{"compound": "free-standing GeO₂ in the rutile structure (P42/mnm, (101) slab, thickness = 5 cation layers)", "system": "no adsorbates", "method": "r²SCAN+rVV10", "remark": "not checked against measurements", "average Bader charge per cation in cation layer 1 from each surface, both sides averaged [e]": 2.45, "average Bader charge per cation in cation layer 2 from each surface, both sides averaged [e]": 2.59, "average Bader charge per cation in cation layer 3 from each surface, both sides averaged [e]": 2.59}
{"compound": "free-standing (011) slab of polar orthorhombic (Pca21) Hf₀.₅Zr₀.₅O₂ with 8 cation layers", "system": "polar axis c, Hf and Zr in alternate planes, in-plane lattice relaxed, with areas as cut, with 1 × (OH⁻ added on the positive face and H⁺ added on the negative face) per 37 Å² cell", "method": "r²SCAN+rVV10", "remark": "not checked against measurements", "average cation Bader charge in cation layer 1 (counted from the positive polar surface) [e]": 2.61, "average cation Bader charge in cation layer 2 (counted from the positive polar surface) [e]": 2.65, "average cation Bader charge in cation layer 3 (counted from the positive polar surface) [e]": 2.66, "average cation Bader charge in cation layer 4 (counted from the positive polar surface) [e]": 2.66, "average cation Bader charge in cation layer 5 (counted from the positive polar surface) [e]": 2.67, "average cation Bader charge in cation layer 6 (counted from the positive polar surface) [e]": 2.66}
{"compound": "anatase TiO₂ (001) (bulk I41/amd, free-standing slab, 6 cation layers)", "system": "2×2 cell, with 1 × (O replaced by 2 F) on each face per 57 Å² cell", "method": "r²SCAN+rVV10", "remark": "not checked against measurements", "average Bader charge per cation in cation layer 1 from each surface, both sides averaged [e]": 2.32, "average Bader charge per cation in cation layer 2 from each surface, both sides averaged [e]": 2.36, "average Bader charge per cation in cation layer 3 from each surface, both sides averaged [e]": 2.36}
{"compound": "a free-standing (110) film of 6 cation layers cut from tetragonal (P42/nmc) ZrO2", "system": "indexed on a 3.6 × 3.6 × 5.2 Å cell, with 1 H2O taken up on each face per 26 Å² cell", "method": "r²SCAN+rVV10", "remark": "not checked against measurements; it may have no barrier to the lower form; sensitive to the arrangement of H; only metastable", "cation Bader charge averaged over cation layer 1 (layer 1 at the face with the higher vacuum level) [e]": 2.66, "cation Bader charge averaged over cation layer 2 (layer 1 at the face with the higher vacuum level) [e]": 2.69, "cation Bader charge averaged over cation layer 3 (layer 1 at the face with the higher vacuum level) [e]": 2.68, "cation Bader charge averaged over cation layer 4 (layer 1 at the face with the higher vacuum level) [e]": 2.69, "cation Bader charge averaged over cation layer 5 (layer 1 at the face with the higher vacuum level) [e]": 2.68, "cation Bader charge averaged over cation layer 6 (layer 1 at the face with the higher vacuum level) [e]": 2.66}
{"compound": "a free-standing (111) film of 5 cation layers cut from monoclinic (P21/c) HfO2", "system": "at +1.5% biaxial strain, bare", "method": "r²SCAN+rVV10", "remark": "not checked against measurements", "average Bader charge per cation in cation layer 1 from each surface, both sides averaged [e]": 2.62, "average Bader charge per cation in cation layer 2 from each surface, both sides averaged [e]": 2.66, "average Bader charge per cation in cation layer 3 from each surface, both sides averaged [e]": 2.65}
{"compound": "a free-standing (010) film of 10 cation layers cut from β (C2/m) Ga2O3", "system": "indexed on a 12.2 × 3.0 × 5.8 Å cell, at -2% biaxial strain, bare", "method": "r²SCAN+rVV10", "remark": "not checked against measurements", "average Bader charge per cation in cation layer 1 from each surface, both sides averaged [e]": 1.88, "average Bader charge per cation in cation layer 2 from each surface, both sides averaged [e]": 1.91, "average Bader charge per cation in cation layer 3 from each surface, both sides averaged [e]": 1.96, "average Bader charge per cation in cation layer 4 from each surface, both sides averaged [e]": 1.96, "average Bader charge per cation in cation layer 5 from each surface, both sides averaged [e]": 1.96}
{"compound": "a free-standing (0001) film of 8 cation layers cut from layered hexagonal (P63/mmc) AlN", "system": "indexed on a 3.3 × 3.3 × 4.1 Å cell, bare", "method": "r²SCAN+rVV10", "remark": "not checked against measurements", "average Bader charge per cation in cation layer 1 from each surface, both sides averaged [e]": 2.41, "average Bader charge per cation in cation layer 2 from each surface, both sides averaged [e]": 2.45, "average Bader charge per cation in cation layer 3 from each surface, both sides averaged [e]": 2.45, "average Bader charge per cation in cation layer 4 from each surface, both sides averaged [e]": 2.45}
{"compound": "free-standing (110) film of 14 cation layers cut from zinc blende (F-43m) ZnO", "system": "indices based on a 4.5 × 4.5 × 4.5 Å unit cell, bare surfaces", "method": "r²SCAN+rVV10", "remark": "not checked against measurements", "average Bader charge per cation in cation layer 1 from each surface, both sides averaged [e]": 1.22, "average Bader charge per cation in cation layer 2 from each surface, both sides averaged [e]": 1.25, "average Bader charge per cation in cation layer 3 from each surface, both sides averaged [e]": 1.25, "average Bader charge per cation in cation layer 4 from each surface, both sides averaged [e]": 1.26, "average Bader charge per cation in cation layer 5 from each surface, both sides averaged [e]": 1.26, "average Bader charge per cation in cation layer 6 from each surface, both sides averaged [e]": 1.26}
{"compound": "free-standing SnO₂ in the rutile structure (P42/mnm, (100) slab, thickness = 6 cation layers)", "system": "after in-plane lattice relaxation, areas referred to the as-cut slab, bare surfaces", "method": "r²SCAN+rVV10", "remark": "not checked against measurements", "average Bader charge per cation in cation layer 1 from each surface, both sides averaged [e]": 2.46, "average Bader charge per cation in cation layer 2 from each surface, both sides averaged [e]": 2.60, "average Bader charge per cation in cation layer 3 from each surface, both sides averaged [e]": 2.61}